DFT results

Compound & System & Method & Remark & Transition state energy with respect to the isolated reactants [eV] & Barrier for the back reaction of the adsorbed products [eV] & E$_a$,overall incl. desorption (largest energy increase from any state to a later one) [eV] \\
\hline
alpha-cristobalite SiO$_2$ (101) surface, single silanol coverage 4.9 /nm² & reaction O-SiH(NMe2)2* + OH → O-Si(NMe2)2(OH)* + H (ligand's substitution by a radical; following O-H* + SiH(NMe2)3 → O-SiH(NMe2)2* + HNMe2; the grafted Si is bonded to one O of the surface), slab model with a 1.63 nm² lateral cell & ωB97M-V//r2SCAN+rVV10 with a CCSD(T) cluster correction & not checked against measurements; a higher saddle may lie on the way; depends on whether the radical takes a hydrogen bond & -1.47 & 0.16 & 0.00 \\